Calculations on the point defect Se_P (site 2 of 4) in monoclinic Al6P4AsSb (#8) (site fraction 1/12) with PBEsol yield a unit cell dimension a of 14.72 angstrom, a lattice constant b of 4.005 angstrom, a unit-cell parameter c of 9.435 angstrom, an avg. dopant–NN distance (4 neighbors) of 2.539 angstrom and a change in average atomic volume of 0.664 %.
Calculations on the point defect Mo_Ta in orthorhombic TiTaAl6 (#65) (site fraction 1/4) with PET-OMAD-S (machine-learned potential) yield an energy of substitution of 0.08 eV.
Calculations on WMoSe4 (Pmma) with PET-OMat-S+D3(BJ) (machine-learned potential) yield a volume per atom of 19.9 Å3/atom.
Calculations on Ti substituting for Nb in HfTaNbC3 (P3m1) (1 in 4) with WC (remark: doubtful: it includes the strain energy of another functional's geometry) yield an energy of substitution of -0.78 eV.